Task: estimate the PBE+D3(BJ) result for the (11-20) facet of rhombohedral AsP (R3m) (film thickness 16.3 Å) (remark: doubtful: it includes the strain energy of another functional's geometry).
Answer: surface energy 1.0 J/m2

Task: estimate the PET-OMAD-S (machine-learned potential) result for the (001) facet of zabuyelite (dilithium carbonate) (C2/c) (film thickness 11.5 Å).
Answer: surface energy 0.2 J/m2

Task: estimate the MACE-MPA-0+D3(BJ) (machine-learned potential) result for the (10-10) facet of trigonal Sc2InGaO6 (P-3m1) (film thickness 11.7 Å).
Answer: surface energy 1.1 J/m2

Q: What does SCAN give for the (110) facet of cubic strontium boride (Pm-3m) (film thickness 5.9 Å) (remark: doubtful: it includes the strain energy of another functional's geometry)?
A: The surface energy is 3.0 J/m2.

Task: estimate the DFT (PBEsol) result for the (11-20) facet of rhombohedral TiHfCN (R3m) (film thickness 6.3 Å) (remark: doubtful: it includes the strain energy of another functional's geometry).
Answer: surface energy 3.4 J/m2

Q: What does AM05 give for the (11-20) facet of rhombohedral CoCu (R-3m) (film thickness 7.4 Å) (remark: doubtful: it includes the strain energy of another functional's geometry)?
A: The surface energy is 2.7 J/m2.

Task: estimate the DFT (PBE) result for the (001) facet of monoclinic IrRh2Al3 (C2/m) (film thickness 6.3 Å) (remark: doubtful: it includes the strain energy of another functional's geometry).
Answer: surface energy 2.0 J/m2

Q: What does DFT (PBE) give for the (11-20) surface of Zn3SSeTe (P3m1) (6.1 Å film)?
A: The surface energy is 0.3 J/m2.

Q: What does DFT (PBE) give for the (010) facet of orthorhombic PtPdSi2 (Pmc21) (film thickness 12.1 Å)?
A: The surface energy is 1.9 J/m2.

Q: What does PET-OMat-S (machine-learned potential) give for the (010) surface of Nb2O5 (Pmmn) (19.3 Å film)?
A: The surface energy is 0.6 J/m2.

Q: What does DFT (PBE) give for the (11-20) facet of hexagonal Ni2AsI (P-6m2) (film thickness 7.5 Å)?
A: The surface energy is 0.2 J/m2.

Task: estimate the DFT (PBE) result for the (11-20) facet of trigonal AuCuSnBi (P3m1) (film thickness 6.7 Å).
Answer: surface energy 0.6 J/m2